Calculated properties

We ran r²SCAN+SOC + Boltzmann transport with a constant relaxation time on Hf<sub>2</sub>S (No. 194) (r2SCAN structure) (remark: the same calculation in r2SCAN missed its lab check on Hall coefficients for a constant mean free path) and found that its weak-field ordinary Hall coefficient at 295 K with the magnetic field along the a axis is -15.1 ×10⁻¹⁰ m³/C, its low-field ordinary Hall coeff. (295 K, B ∥ c, n-type negative) is 1.17 ×10⁻¹⁰ m³/C and its ordinary Hall effect (OHE) coefficient averaged over orientations at 295 K (weak field, negative for electrons) is -9.70 ×10⁻¹⁰ m³/C.
We ran HSE06 on r²SCAN geometries on an In atom (neighbours O at 2.07, 2.13, 2.17, 2.26, 2.34 and 2.35 Å; nearest metal Ga at 2.96 Å; 4.66 Å from the defect) at an O vacancy (charge +1; the missing O was bonded to 4 Zn; nearest metals Zn at 1.8 Å, Zn at 1.9 Å, Zn at 2.0 Å, Zn at 3.0 Å and Zn at 3.3 Å) in amorphous In-Ga-Zn oxide (In:Ga:Zn = 1:1:4) (remark: a learned potential made the glass; it may ionize in a larger cell; this form is never the stable one in HSE06) and found that its integrated s spin density within the atom's PAW sphere is 0.005 electrons, its p-orbital spin population in the atom's PAW sphere is 0.001 electrons and its d contribution to the atomic spin moment inside the PAW sphere is 0.000 electrons.